DFT results

MACE-MPA-0 (machine-learned potential) predicts that a neutral interstitial Li atom in SiGe (space group Imm2, No. 44) (under -1.2% of biaxial strain in the (110) plane, 32-atom cell, Si-rich) has a formation energy E_f of 0.00 eV.